Computed values

Compound, Space group, Case, Method, Result, experiment
Fe1 Ir1, P4/nmm, -, r2SCAN, ρ 15.64 g/cm³; energy relative to competing phases 142 meV atom⁻¹; cohesive energy E_c 5.95 eV atom⁻¹; DOS at E_F 0.74 per eV per atom, -
Ge6 Ni1, P2_1, -, r2SCAN, ρ 5.85 g/cm³; energy relative to competing phases 63 meV atom⁻¹; cohesive energy E_c 4.00 eV atom⁻¹; DOS at E_F 0.10 per eV per atom, -
Hf1 N3 Ni1 Y1, Fddd, -, r2SCAN, ρ 8.89 g/cm³; energy relative to competing phases 47 meV atom⁻¹; cohesive energy E_c 6.26 eV atom⁻¹; DOS at E_F 0.08 per eV per atom, -
B4 Ir1 Os3, P-6m2, -, r2SCAN, ρ 16.10 g/cm³; energy relative to competing phases 20 meV atom⁻¹; cohesive energy E_c 7.28 eV atom⁻¹; DOS at E_F 0.24 per eV per atom, -
Sr4AlTaO8, Cmmm, -, r2SCAN, ρ 6.02 g/cm³; energy relative to competing phases -6 meV atom⁻¹; cohesive energy E_c 6.23 eV atom⁻¹, -
O7 Pd1 Ta2, C222_1, -, r²SCAN+rVV10, ρ 8.44 g/cm³; energy relative to competing phases 38 meV atom⁻¹; cohesive energy E_c 6.41 eV atom⁻¹, -
Ca3 Cr2 O7, Cmc2_1, -, r²SCAN+U, ρ 4.13 g/cm³; energy relative to competing phases 34 meV atom⁻¹, -
NbRu, R-3m, no spin, r2SCAN, ρ 10.16 g/cm³; cohesive energy E_c 6.61 eV atom⁻¹; DOS at E_F 0.867 per eV per atom, -
N2 Sn3, P-3m1, no spin, r²SCAN+rVV10, ρ 7.03 g/cm³; cohesive energy E_c 3.93 eV atom⁻¹; DOS at E_F 0.182 per eV per atom, -
O5 Sc2 Sn2, P-1, -, r²SCAN+rVV10, ρ 4.91 g/cm³; energy relative to competing phases 162 meV atom⁻¹; cohesive energy E_c 5.95 eV atom⁻¹, -
Ge1 Ir1 O4, I4_1md, -, r2SCAN, ρ 9.07 g/cm³; energy relative to competing phases 32 meV atom⁻¹; cohesive energy E_c 5.08 eV atom⁻¹, -
H2 Hf2 Mg1 N8 Ta4, P-3m1, -, r2SCAN, ρ 11.59 g/cm³; energy relative to competing phases 58 meV atom⁻¹; cohesive energy E_c 6.55 eV atom⁻¹; DOS at E_F 0.02 per eV per atom, -
Co1 Ru5, P-6m2, -, r2SCAN, ρ 11.90 g/cm³; energy relative to competing phases 75 meV atom⁻¹; cohesive energy E_c 5.96 eV atom⁻¹; DOS at E_F 0.80 per eV per atom, -
ScCoNiSn, F-43m, -, PBEsol, ρ 8.05 g/cm³; energy relative to competing phases 38 meV atom⁻¹; DOS at E_F 0.75 per eV per atom, -
PtGa2TiO6, P2/m, no spin, r2SCAN, ρ 7.07 g/cm³; cohesive energy E_c 5.24 eV atom⁻¹; DOS at E_F 0.126 per eV per atom, -
InZr2TiN5, Cmc21, -, r2SCAN, ρ 6.51 g/cm³; energy relative to competing phases 110 meV atom⁻¹; cohesive energy E_c 6.00 eV atom⁻¹, -
Al2 O5 Sn1, Cmcm, -, r²SCAN+rVV10, ρ 4.82 g/cm³; energy relative to competing phases 110 meV atom⁻¹; cohesive energy E_c 5.88 eV atom⁻¹, -
Be4 Te5 Zn1, I-4m2, -, r²SCAN+rVV10, ρ 5.23 g/cm³; energy relative to competing phases 12 meV atom⁻¹; cohesive energy E_c 3.44 eV atom⁻¹, -
Ga2 O5 Se1, Pbcm, -, r²SCAN+rVV10, ρ 4.48 g/cm³; energy relative to competing phases 88 meV atom⁻¹; cohesive energy E_c 4.42 eV atom⁻¹, -
Al2 Co1 Ge1, C2/m, no spin, r2SCAN, ρ 5.44 g/cm³; cohesive energy E_c 4.09 eV atom⁻¹; DOS at E_F 0.345 per eV per atom, -
Fe1 La2 S4, P2/c, -, r²SCAN+rVV10, ρ 4.48 g/cm³; energy relative to competing phases 65 meV atom⁻¹; cohesive energy E_c 5.57 eV atom⁻¹, "Fe1 La2 S4 (monoclinic superstructure): density 4.98 g/cm³ (X-ray density, X-ray diffraction)"
N2 O6 Sn1, P2_1, -, r²SCAN+rVV10, ρ 3.65 g/cm³; energy relative to competing phases 47 meV atom⁻¹; cohesive energy E_c 4.11 eV atom⁻¹, -
B2O2S, R32, -, r²SCAN+rVV10, ρ 1.69 g/cm³; energy relative to competing phases 87 meV atom⁻¹; cohesive energy E_c 6.07 eV atom⁻¹, -
Ca2 Gd2 O5, C2/m, -, r2SCAN, ρ 6.00 g/cm³; energy relative to competing phases 62 meV atom⁻¹; cohesive energy E_c 6.37 eV atom⁻¹, -
Co1 Mo1 P5 Pd3, P2, -, r²SCAN+rVV10, ρ 6.83 g/cm³; energy relative to competing phases 153 meV atom⁻¹; cohesive energy E_c 4.62 eV atom⁻¹; DOS at E_F 0.30 per eV per atom, -
Cu2 Fe1 La1 Mn1 O12 Tc3, P1, -, r²SCAN+U+rVV10, ρ 6.64 g/cm³; energy relative to competing phases 10 meV atom⁻¹, -
Ag4 K1 Rb1 Te3, C2/m, -, r²SCAN+rVV10, ρ 5.98 g/cm³; cohesive energy E_c 2.97 eV atom⁻¹, -
AgNiPS4, Pna21, -, r²SCAN+rVV10, ρ 3.72 g/cm³; energy relative to competing phases 94 meV atom⁻¹; cohesive energy E_c 3.69 eV atom⁻¹, -
Bi3 In1 O6, R-3, -, r2SCAN, ρ 8.41 g/cm³; energy relative to competing phases 59 meV atom⁻¹; cohesive energy E_c 4.00 eV atom⁻¹, -
Ba5SrAuScHf2Ti2O18, P3m1, -, r2SCAN, ρ 6.89 g/cm³; energy relative to competing phases 34 meV atom⁻¹; cohesive energy E_c 6.19 eV atom⁻¹, -
PdCrSe3, P-31m, -, HSE06+D3, ρ 7.06 g/cm³, -
wurtzite BeSe, -, -, r²SCAN+rVV10, ρ 4.28 g/cm³; cohesive energy E_c 4.23 eV atom⁻¹, "BeSe (F-43m): cohesive energy 725 kJ/mol (heats of formation); BeSe (sphalerite, F-43m): density 4.315 g/cm³"